{"compound": "ScAsTe", "system": "film, in (010) orientation,, thickness ≈ 8 Å, indices referred to the ordered cell, Sb substituted for the outermost As", "method": "LDA", "electronic DOS in a window of about ±0.2 eV centered on the Fermi energy [states/eV per atom]": 0.728}
{"compound": "tantalum disulphide", "space_group": "R-3m, no. 166", "system": "O_S center, 3.12% O-doped", "method": "HISS", "remark": "doubtful: a reported test of magnetic order or of stability may not show what is said of it", "electronic DOS in a window of about ±0.4 eV centered on the Fermi energy [states/eV per atom]": 0.221}
{"compound": "Y2Au3Zn4Al", "space_group": "C222, no. 21", "system": "Hg_Au center (8-fold site), 1 in every 9 substituted", "method": "r2SCAN+rVV10", "electronic DOS in a window of about ±0.4 eV centered on the Fermi energy [states/eV per atom]": 0.430}
{"compound": "Ba5Bi2P", "space_group": "P-1", "system": "neutral Bi vacancy, 32-atom cell, from the pure elements", "method": "MS-PBEl", "remark": "doubtful: it includes the strain energy of another functional's geometry", "defect formation enthalpy ΔHf [eV]": 3.03}
{"compound": "Ge3P4", "space_group": "P-43m, no. 215", "system": "Va_P[0] center, 28-atom cell, Ge-rich growth conditions", "method": "HSE", "remark": "doubtful: it includes the strain energy of another functional's geometry", "defect formation enthalpy ΔHf [eV]": 2.15}
{"compound": "SiO2", "space_group": "I-42d", "system": "Mg substituting for Si, 1 in 16", "method": "GGA-PBEsol", "energy of substitution [eV]": 7.13}
{"compound": "RuIn2BiO8", "space_group": "Cmmm, no. 65", "method": "r²SCAN", "unit-cell edge length a [Å]": 6.729, "b lattice parameter [Å]": 6.884, "lattice parameter c [Å]": 6.531}
{"compound": "MgYAl(10-10) surface", "space_group": "P-62m, no. 189", "system": "19.0 Å thick", "method": "r²SCAN", "vacuum work function [eV]": 3.29}
{"compound": "NbWMoS6", "space_group": "P3m1, no. 156", "method": "mBEEF", "electronic DOS in a window of about ±0.4 eV centered on the Fermi energy [states/eV per atom]": 0.252}
{"compound": "Hf6C3N2O(100) surface", "space_group": "C2/m, no. 12", "system": "20.5 Å thick", "method": "r2SCAN+rVV10", "electronic DOS in a window of about ±0.2 eV centered on the Fermi energy [states/eV per atom]": 0.242}
{"compound": "AuInSb", "space_group": "P3m1", "system": "neutral Au vacancy, 27-atom cell, from the pure elements", "method": "optB86b-vdW", "remark": "doubtful: it includes the strain energy of another functional's geometry", "defect formation enthalpy ΔHf [eV]": 0.49}
{"compound": "YScO2", "space_group": "R-3m", "system": "(10-10) surface, 10.2 Å film", "method": "HSE12s", "theoretical energy gap [eV]": 0.00}
{"compound": "Zr2VCN2", "space_group": "P3m1, no. 156", "system": "Mn_V center, 1 in every 4 substituted", "method": "PBEsol+DMFT", "maximum dynamically screened moment of a d shell in the paramagnetic state [μ_B]": 2.861, "maximum instantaneous local moment of a d shell [μ_B]": 3.220}
{"compound": "IrRh6Zn", "space_group": "P4/mmm, no. 123", "system": "Ag_Rh center (next to 4 Ir and 8 Rh), 1 in every 24 substituted", "method": "BEEF-vdW", "electronic DOS in a window of about ±0.4 eV centered on the Fermi energy [states/eV per atom]": 1.077}
{"compound": "Ga5Ge(010) surface", "space_group": "Cmmm, no. 65", "system": "11.9 Å thick", "method": "LDA", "remark": "doubtful", "electronic DOS in a window of about ±0.2 eV centered on the Fermi energy [states/eV per atom]": 0.436}
{"compound": "Sc2PdAg", "space_group": "P4/mmm, no. 123", "system": "Va_Ag[0] center, 32-site supercell", "method": "r2SCAN+D3(BJ)-ATM", "electronic DOS in a window of about ±0.4 eV centered on the Fermi energy [states/eV per atom]": 0.766}